Simulation summary

Calculations on Au on Zn's site in wurtzite ZnO in P63mc (charge +1, Au relaxed off the site) with PBEsol (remark: sensitive to a small gap between the defect's levels) yield an Au–O bond-stretching force constant k (2 closest O among the neighbours of Au and of its original site) of 14.1 eV/Å² and a radial force constant for the 3rd to 4th shortest Au–O contacts (counting O atoms neighbouring Au or its unrelaxed site) of 1.6 eV/Å².